First-principles data

We ran rVV10 on Sn2Se3 (R-3m) (remark: without LO-TO splitting) and found that its highest optical phonon frequency at Γ is 216 cm⁻¹.

We ran PET-OMAD-S (machine-learned potential) on Cu2AuAsSe4 (P-42m) (remark: without LO-TO splitting) and found that its highest optical phonon frequency at Γ is 196 cm⁻¹.

When Fe2NiB3 (R32) is calculated with PET-OMat-S (machine-learned potential) (remark: without LO-TO splitting), the highest optical phonon frequency at Γ is 585 cm⁻¹.

We ran MACE-MPA-0 (machine-learned potential) on Cr2ZrSiC4 (P3m1) (remark: without LO-TO splitting) and found that its highest optical phonon frequency at Γ is 662 cm⁻¹.

We ran rev-vdW-DF2 on Rh2I5Br (Cm) (remark: without LO-TO splitting) and found that its highest optical phonon frequency at Γ is 215 cm⁻¹.

When Hg2Cd3Se3Te2 (Cm) is calculated with MACE-MPA-0 (machine-learned potential) (remark: without LO-TO splitting), the highest optical phonon frequency at Γ is 164 cm⁻¹.

When C8H10ClN3O (P-1) is calculated with PET-OMAD-S+D3(BJ) (machine-learned potential) (remark: doubtful: it relaxed to a cell whose proportions differ from the given one's by over 8%; without LO-TO splitting), the highest optical phonon frequency at Γ is 3385 cm⁻¹.

We ran DFT-PBEsol on CaP2GeO6 (R-3) (remark: without LO-TO splitting) and found that its highest optical phonon frequency at Γ is 952 cm⁻¹.

We ran MACE-MPA-0 (machine-learned potential) on Ni3Co3W2 (R32) (remark: without LO-TO splitting) and found that its highest optical phonon frequency at Γ is 338 cm⁻¹.

We ran rVV10 on C5H4N2O3S2 (P-1) (at 0.5 GPa) (remark: without LO-TO splitting) and found that its highest optical phonon frequency at Γ is 3418 cm⁻¹.

When Nb4Ag (I4/m) is calculated with SevenNet-l3i5 (machine-learned potential) (remark: without LO-TO splitting), the highest optical phonon frequency at Γ is 195 cm⁻¹.

When Cr2InC (P63/mmc) is calculated with PET-OMat-S (machine-learned potential) (remark: without LO-TO splitting), the highest optical phonon frequency at Γ is 634 cm⁻¹.

When InY2C (P63/mmc) is calculated with SevenNet-l3i5 (machine-learned potential) (remark: without LO-TO splitting), the highest optical phonon frequency at Γ is 383 cm⁻¹.

When Mg2Hg3SeTe4 (Immm) is calculated with PET-OMat-S (machine-learned potential) (remark: without LO-TO splitting), the highest optical phonon frequency at Γ is 203 cm⁻¹.

When Pd6SbTe2 (I4mm) is calculated with DFT-PBEsol (remark: without LO-TO splitting), the highest optical phonon frequency at Γ is 213 cm⁻¹.

When AgPdSrAsSb (P4/nmm) is calculated with DFT-PBEsol (remark: without LO-TO splitting), the highest optical phonon frequency at Γ is 191 cm⁻¹.